First-principles data

We ran HSE06 on ordered Cd₀.₈Hg₀.₂S₀.₈Te₀.₂ (space group Cm) and found that its shortest interatomic distance d_min is 2.545 Å.
When AlAsGa₂Te₃ (space group Cm) is calculated with HSE06, the shortest interatomic distance d_min is 2.473 Å.
We ran PBEsol on In₂Te (space group C2/m) and found that its shortest interatomic distance d_min is 3.028 Å.
When Fe₂Si₄Zr₃ (space group C2/m) is calculated with r2SCAN, the shortest interatomic distance d_min is 2.230 Å.